Calculations on Bi<sub>2</sub>In<sub>2</sub>PtSe<sub>2</sub> [No. 12] with r2SCAN+rVV10 yield an optical absorption per unit volume of a small spherical particle in water between 400 and 700 nm of 12 μm²/μm³ and an optical absorption per unit volume of a small spherical particle in water between 700 and 1350 nm of 5.3 μm²/μm³.